HSE03+SOC run on C10H8Br2Cl2Sb2Pt (space group P-1) finished: calculated direct band gap = 0.609 eV
mBEEF run on Ti2Ag (space group I4/mmm) finished: volume = 16.9 A^3/atom
PET-OMat-S (machine-learned potential) run on Mg2Y2Pt3 (space group R-3m) finished: Hill-averaged shear modulus GH = 24.86 GPa, Young's modulus E in the Hill approximation = 68.02 GPa, elastic stiffness constant C11 = 129.7 GPa, elastic stiffness constant C12 = 83.21 GPa, elastic stiffness constant C13 = 56.88 GPa, elastic stiffness constant C33 = 125.1 GPa
PBEsol run on V2Cu3Ni3 (space group Pmmm), +1.2% [010] uniaxial strain finished: longest Cu bond length in the first coordination shell = 2.636 Å, average transverse strain = -0.495 %